According to r2SCAN, Ta at the Σ = 5 (210)[001] symmetric tilt grain boundary in bcc Mo (on Mo sites, solute coverage 1.13 atoms/nm²) has a shortest Ta–Mo interatomic distance of 2.76 Å, a Bader charge on the tantalum solute of 0.68 e and an expansion normal to the boundary relative to the clean boundary of 0.01 Å.